{"compound": "BiSbTe3", "space_group": "P2/m", "system": "interstitial O, an ordered alloy", "method": "r2SCAN+rVV10", "minimum O–Te interatomic distance in charge state 0 [Å]": 1.96, "minimum O–Sb interatomic distance in charge state -2 [Å]": 2.06}